Simulation summary

Crystal & Symmetry & System & Method & Remark & Result \\
\hline
HfZrO$_{4}$ & Pc & pair made of nitrogen incorporated on the oxygen sublattice and yttrium incorporated on the hafnium sublattice (N$_{\mathrm{O}}$–Y$_{\mathrm{Hf}}$), alloy with ordered site occupancies, energetically preferred defect structure taken separately for each charge & HSE & its two charges lie on unlike sites or axes; not checked against measurements & transition level above valence band (+3/+2) 1.39 eV; pressure coefficient of the transition level's height above the valence band (+3/+2) -17 meV/GPa; pressure coefficient of the transition level's depth below the conduction band (+3/+2) 28 meV/GPa \\
Zr_i in a-SiCN:H ([H] = 39 at.%) & - & ensemble mean over amorphous models, lowest-energy site in each & PBEsol on r2SCAN geometries & not checked against measurements; the glass is a bond-switching model; this method may prefer other sites & transition level above valence band (+2/+1) 0.67 eV; transition level above valence band (+1/0) 1.08 eV \\
α-Al2O3 & R-3c & Li on Al's site, net spin 2 μB at charge +2 and 1 μB at charge +1 & DD-r2SCAN & - & transition level above valence band (+2/+1) 1.30 eV; transition level below conduction band (+2/+1) 8.85 eV \\
tausonite (SrTiO$_{3}$) & - & platinum incorporated on the strontium sublattice (Pt$_{\mathrm{Sr}}$) & r2SCAN with HSE06 band edges & spin-orbit coupling matters here, and is left out; less sure for a partly filled d or f shell; the host's gap is unsure & transition level above valence band (+1/0) 1.59 eV; transition level below conduction band (+1/0) 1.74 eV \\
InAl$_{3}$As$_{4}$ & P$\bar{4}$3m & iridium incorporated on the aluminum sublattice (Ir$_{\mathrm{Al}}$), atomically ordered alloy & G0W0@r2SCAN + r2SCAN relaxation energies & spin-orbit coupling matters here, and is left out; less sure for a partly filled d or f shell; a charge may not be stable; not converged with the cell's size; not checked against measurements & transition level above valence band (+2/+1) 0.26 eV \\
diamond cubic Si & - & pair made of a substitutional gold dopant and a substitutional antimony dopant (Au$_{\mathrm{Si}}$–Sb$_{\mathrm{Si}}$), lowest-energy structure taken separately for each charge & DD-r2SCAN & the spin is unsure & transition level above valence band (0/-1) 0.74 eV; pressure coefficient of the transition level's height above the valence band (0/-1) 5 meV/GPa; pressure coefficient of the transition level's depth below the conduction band (0/-1) -22 meV/GPa \\
intralayer interstitial Ti in free-standing monolayer WSe$_{2}$ (2H phase) & - & - & HSE & the same atoms are lower as another defect; a charge is only barely stable; such values missed their lab check & transition level above valence band (+1/0) 0.14 eV; transition level below conduction band (+1/0) 1.93 eV; transition level relative to the vacuum level (+1/0) -5.33 eV \\
rhombohedral BaTiO3 & R3m & Si on Ba's site & HSE & a charge may not be stable; the host's gap is unsure & transition level above valence band (+2/0) 3.39 eV; transition level below conduction band (+2/0) 0.77 eV; transition level above valence band (0/-1) 3.48 eV; transition level below conduction band (0/-1) 0.68 eV \\
zinc-blende AlP & - & lead incorporated on the aluminum sublattice (Pb$_{\mathrm{Al}}$) & DD-RSH-CAM & spin-orbit coupling matters here, and is left out; a lower state may be missing; this method missed its lab check & transition level above valence band (+1/0) 2.11 eV; transition level below conduction band (+1/0) 0.38 eV \\
zinc-blende InP & - & technetium incorporated on the indium sublattice (Tc$_{\mathrm{In}}$), lowest-energy structure taken separately for each charge & DD-r2SCAN & - & transition level above valence band (+1/0) 0.45 eV; pressure coefficient of the transition level's height above the valence band (+1/0) -19 meV/GPa; pressure coefficient of the transition level's depth below the conduction band (+1/0) 107 meV/GPa \\
zinc-blende GaP & - & osmium incorporated on the gallium sublattice (Os$_{\mathrm{Ga}}$), spin-polarized, total moment 0 μB at charge state +1 and 1 μB at charge state 0 & HISS & this method missed its lab check & transition level above valence band (+1/0) 1.08 eV; transition level below conduction band (+1/0) 1.46 eV \\
C & Fd-3m & Mg on C's site next to Si on C's site, in its lowest form at each charge & DD-r2SCAN & - & transition level above valence band (0/-1) 4.32 eV; pressure coefficient of the transition level's height above the valence band (0/-1) 10 meV/GPa; pressure coefficient of the transition level's depth below the conduction band (0/-1) -4 meV/GPa \\
HfO2 & Pca21 & Zr on Hf's site, net spin 0 μB at charge 0 and 1 μB at charge -1 & HSE & the host itself traps this carrier about as well & transition level above valence band (0/-1) 5.68 eV; transition level below conduction band (0/-1) 0.41 eV \\
an extra Co atom in amorphous LaAlO3 & - & mean over cells' lowest sites & PBEsol on r2SCAN geometries & not checked against measurements; a learned potential made the glass & transition level above valence band (+3/+2) 1.18 eV; transition level above valence band (+2/+1) 1.92 eV; transition level above valence band (+1/0) 2.25 eV; transition level above valence band (0/-1) 2.94 eV \\
InGaZnO$_{4}$ & P2/m & pair made of magnesium incorporated on the zinc sublattice and nitrogen incorporated on the oxygen sublattice (Mg$_{\mathrm{Zn}}$–N$_{\mathrm{O}}$), ordered cations, at the O site with nearest neighbours 2 Ga + 2 Zn (d$_{avg}$ = 2.03 Å), spin moment 1 μB in the 0 charge state and 0 μB in the -1 charge state & r²SCAN & the pair isn't bound at some charges; this method missed its lab check & transition level above valence band (0/-1) 1.20 eV; transition level below conduction band (0/-1) 0.59 eV \\
stibnite Sb2S3 & Pnma & Sn on Sb's site, on the 4c site with 5 S neighbours at a mean 2.70 Å & G0W0@r2SCAN + r2SCAN+rVV10 relaxation energies & not converged with the cell's size; not checked against measurements & transition level above valence band (+1/-1) 0.64 eV \\